Calculated properties

1. In6AlSb2As5 [Cm, no. 8]: DFT (r2SCAN) average nearest-neighbor distance at the 4-coordinate Sb site 2.789 Å
2. GaAl3Sb4 [Cm]: DFT-PBEsol average nearest-neighbor distance at the 4-coordinate Sb site 2.665 Å